Computed values

monoclinic KCeGaS4 [P21/m, #11] was studied in r2SCAN+rVV10, where its E_f equals -1.52 eV atom⁻¹.